Calculated properties

| Formula | System | Method | Remark | Average transverse effective charge Z*T of Sr [e] | Average transverse effective charge Z*T of Hf [e] | Average transverse effective charge Z*T of Mo [e] | Average transverse effective charge Z*T of O [e] |
|---|---|---|---|---|---|---|---|
| tetragonal P42/nmc HfO2 with Sr and Mo substituting 3.12% and 3.12% of the cations, respectively | zero stress, one Hf30SrMoO64 special quasirandom structure (SQS) | r²SCAN+rVV10 | the tetragonal cell is distorted, and is tetragonal only on average; the cell is held, and may deform if free | 2.58 | 5.26 | 5.66 | -2.60 |